r2SCAN+rVV10 predicts that Na₃CdIn₃Br₈ in No. 166 has a field gradient Vzz (In) of -2.77 ×10²¹ V/m², a field gradient's asymmetry (In) of 0.40, a quadrupole coupling size (In) of 51.7 MHz and a highest NQR line (In) of 8.50 MHz.
r2SCAN+rVV10 predicts that La₅ZnTe₄ in No. 87 has a field gradient Vzz (Zn) of -1.80 ×10²¹ V/m², a field gradient's asymmetry (Zn) of 0.00, a quadrupole coupling size (Zn) of 5.31 MHz, a highest NQR line (Zn) of 1.59 MHz, a field gradient Vzz (Te) of 3.92 ×10²¹ V/m² and a field gradient's asymmetry (Te) of 0.55.
r2SCAN+rVV10 gives V₄CTe₅ in No. 12 a field gradient Vzz (C) of -1.80 ×10²¹ V/m² and a field gradient's asymmetry (C) of 0.20.
r²SCAN predicts that B20 RhGe has a field gradient Vzz (Rh) of 2.16 ×10²¹ V/m², a field gradient's asymmetry (Rh) of 0.00, a field gradient Vzz (Ge) of -12.2 ×10²¹ V/m², a field gradient's asymmetry (Ge) of 0.00, a quadrupole coupling size (Ge) of 57.7 MHz and a highest NQR line (Ge) of 9.62 MHz.
r²SCAN gives YRu₂RhC in No. 123 a field gradient Vzz (Y) of -0.71 ×10²¹ V/m², a field gradient's asymmetry (Y) of 0.00, a field gradient Vzz (Ru) of 5.48 ×10²¹ V/m², a field gradient's asymmetry (Ru) of 0.25, a quadrupole coupling size (Ru) of 60.9 MHz and a highest NQR line (Ru) of 18.1 MHz.
r2SCAN+rVV10 predicts that Pt(NO₃)₂ in No. 14 has a field gradient Vzz (N) of -2.11 ×10²¹ V/m², a field gradient's asymmetry (N) of 0.88, a quadrupole coupling size (N) of 1.04 MHz and a highest NQR line (N) of 1.01 MHz.
r²SCAN gives Ti₂Ni₉In in No. 123 a field gradient Vzz (Ti) of 0.25 ×10²¹ V/m², a field gradient's asymmetry (Ti) of 0.00, a quadrupole coupling size (Ti) of 1.48 MHz, a highest NQR line (Ti) of 0.318 MHz, a field gradient Vzz (In) of 1.36 ×10²¹ V/m² and a field gradient's asymmetry (In) of 0.00.
r²SCAN predicts that LaMgAuAl₂ in No. 44 has a field gradient Vzz (La) of 9.09 ×10²¹ V/m², a field gradient's asymmetry (La) of 0.14, a quadrupole coupling size (La) of 45.3 MHz, a highest NQR line (La) of 9.68 MHz, a field gradient Vzz (Mg) of 0.95 ×10²¹ V/m² and a field gradient's asymmetry (Mg) of 0.80.
r2SCAN+rVV10 gives Cs2BiInBr6 in P21/c a field gradient Vzz (Cs) of 2.45 ×10²¹ V/m², a field gradient's asymmetry (Cs) of 0.65, a quadrupole coupling size (Cs) of 0.203 MHz, a highest NQR line (Cs) of 0.042 MHz, a field gradient Vzz (Bi) of -2.78 ×10²¹ V/m² and a field gradient's asymmetry (Bi) of 0.27.
r²SCAN predicts that Li3PtIn3O8 in R-3m has a field gradient Vzz (Li) of 0.104 ×10²¹ V/m², a field gradient's asymmetry (Li) of 0.44, a quadrupole coupling size (Li) of 0.101 MHz, a highest NQR line (Li) of 0.052 MHz, a field gradient Vzz (In) of 8.33 ×10²¹ V/m² and a field gradient's asymmetry (In) of 0.03.
r²SCAN gives Hf₂Ru₃Ga₂ in No. 12 a field gradient Vzz (Hf) of 17.1 ×10²¹ V/m², a field gradient's asymmetry (Hf) of 0.34, a quadrupole coupling size (Hf) of 1395 MHz, a highest NQR line (Hf) of 295 MHz, a field gradient Vzz (Ga) of -8.45 ×10²¹ V/m² and a field gradient's asymmetry (Ga) of 0.02.
r²SCAN gives Zr2RhCu in Amm2 a field gradient Vzz (Rh) of 6.60 ×10²¹ V/m², a field gradient's asymmetry (Rh) of 0.76, a field gradient Vzz (Cu) of 4.48 ×10²¹ V/m², a field gradient's asymmetry (Cu) of 0.24, a quadrupole coupling size (Cu) of 23.8 MHz and a highest NQR line (Cu) of 12.0 MHz.
r²SCAN predicts that NiRhZn₂ in No. 123 has a field gradient Vzz (Zn) of 2.83 ×10²¹ V/m², a field gradient's asymmetry (Zn) of 0.74, a quadrupole coupling size (Zn) of 8.36 MHz and a highest NQR line (Zn) of 2.31 MHz.
r²SCAN gives SrLa2RhO6 in P21/c a field gradient Vzz (Sr) of 3.51 ×10²¹ V/m², a field gradient's asymmetry (Sr) of 0.78, a quadrupole coupling size (Sr) of 25.9 MHz, a highest NQR line (Sr) of 4.09 MHz, a field gradient Vzz (La) of -15.1 ×10²¹ V/m² and a field gradient's asymmetry (La) of 0.67.
r²SCAN predicts that BaTiO3 in C2/c has a field gradient Vzz (Ti) of -3.61 ×10²¹ V/m², a field gradient's asymmetry (Ti) of 0.88, a quadrupole coupling size (Ti) of 21.6 MHz and a highest NQR line (Ti) of 4.24 MHz.
r2SCAN+rVV10 predicts that ordered CdSn₀.₅Si₀.₅As₂ in No. 121 has a field gradient Vzz (Cd) of -4.89 ×10²¹ V/m², a field gradient's asymmetry (Cd) of 0.00, a field gradient Vzz (Sn) of 4.23 ×10²¹ V/m², a field gradient's asymmetry (Sn) of 0.00, a field gradient Vzz (Si) of -0.14 ×10²¹ V/m² and a field gradient's asymmetry (Si) of 0.00.
r2SCAN+rVV10 predicts that BaAgTeF in No. 129 has a field gradient Vzz (Te) of 6.62 ×10²¹ V/m², a field gradient's asymmetry (Te) of 0.00, a field gradient Vzz (F) of -0.37 ×10²¹ V/m² and a field gradient's asymmetry (F) of 0.00.
r²SCAN predicts that Zr₂VRh in No. 123 has a field gradient Vzz (Zr) of 0.53 ×10²¹ V/m², a field gradient's asymmetry (Zr) of 0.00, a quadrupole coupling size (Zr) of 2.25 MHz, a highest NQR line (Zr) of 0.674 MHz, a field gradient Vzz (V) of 2.87 ×10²¹ V/m² and a field gradient's asymmetry (V) of 0.00.
r²SCAN predicts that WRu₃ in No. 25 has a field gradient Vzz (W) of 8.58 ×10²¹ V/m² and a field gradient's asymmetry (W) of 0.12.
r²SCAN gives Fe₂MnGa in No. 139 a field gradient Vzz (Ga) of 0.42 ×10²¹ V/m², a field gradient's asymmetry (Ga) of 0.00, a quadrupole coupling size (Ga) of 1.74 MHz and a highest NQR line (Ga) of 0.870 MHz.
r²SCAN gives SrCaRuO₄ in No. 107 a field gradient Vzz (Sr) of -4.85 ×10²¹ V/m², a field gradient's asymmetry (Sr) of 0.00, a quadrupole coupling size (Sr) of 35.7 MHz, a highest NQR line (Sr) of 5.96 MHz, a field gradient Vzz (Ca) of -2.62 ×10²¹ V/m² and a field gradient's asymmetry (Ca) of 0.00.
r²SCAN predicts that Sc₆Zr₂Ti in No. 136 has a field gradient Vzz (Zr) of -2.12 ×10²¹ V/m², a field gradient's asymmetry (Zr) of 0.94, a quadrupole coupling size (Zr) of 9.03 MHz, a highest NQR line (Zr) of 2.41 MHz, a field gradient Vzz (Ti) of 1.04 ×10²¹ V/m² and a field gradient's asymmetry (Ti) of 0.25.
r2SCAN+U predicts that FeSn(BO3)2 in P-1 has a field gradient Vzz (Fe) of 19.7 ×10²¹ V/m², a field gradient's asymmetry (Fe) of 0.04, a field gradient Vzz (Sn) of -2.56 ×10²¹ V/m², a field gradient's asymmetry (Sn) of 0.29, a field gradient Vzz (B) of 2.78 ×10²¹ V/m² and a field gradient's asymmetry (B) of 0.02.
r2SCAN+rVV10 predicts that Ba3PdO in C2/c has a field gradient Vzz (O) of 0.64 ×10²¹ V/m², a field gradient's asymmetry (O) of 0.55, a quadrupole coupling size (O) of 0.396 MHz and a highest NQR line (O) of 0.113 MHz.